{"formula": "silicon-I", "case": "Ru interstitial (Ruᵢ), charge +1, spin 1/2, about D2d symmetry, nucleus: Ru with 10 Si at 2.44 to 2.77 Å, part of the defect and with the most spin", "xc": "PBEsol on HSE06 geometries", "remark": "not checked against measurements", "¹⁰¹Ru NQCC (eQV_zz/h) [MHz]": -48.6}
{"formula": "baddeleyite-type hafnium oxide", "case": "Ru dopant on a Hf site (Ru_Hf), charge 0, spin 1, about C1 symmetry, nucleus: Ru with 6 O at 1.92 to 2.19 Å, part of the defect and with the most spin", "xc": "PBEsol on HSE06 geometries", "remark": "not checked against measurements", "¹⁰¹Ru NQCC (eQV_zz/h) [MHz]": -206}